Calculated properties

Task: estimate the DFT-HSE06 result for La on Hf's site next to Ta on Hf's site in HfO2 [Pca21] (charge +1, spin 1/2, about C1 symmetry, nucleus: Hf with 7 O at 2.00 to 2.32 Å, 2.08 Å from the atom with the most spin) (remark: a lower, rearranged state exists; the electron may be partly the host's own; the isotropic part lacks core polarization).
Answer: ¹⁷⁷Hf Fermi contact hyperfine interaction -24.5 MHz and ¹⁷⁷Hf dipolar HFC A_dip (A∥ = A_iso + 2A_dip) -1.05 MHz